DFT results

[r²SCAN molecular dynamics] antimony tritelluride (Sb2Te3), primary Te recoil, tetradymite structure, bonded to 3 Sb, 140-atom cell at 0 K, at r2SCAN+rVV10's lattice, kicked about 3° off [0001], 53° from pointing at a bonded neighbour, on a line that passes 2.3 Å from the Te atom 3.8 Å ahead, one trajectory after a recoil of 11.9 eV: number of atoms left out of place (interstitial, shifted or on another element's site) = 1, number of atoms that took a like atom's site = 0.00, final distance of the struck atom from its site = 0.0 Å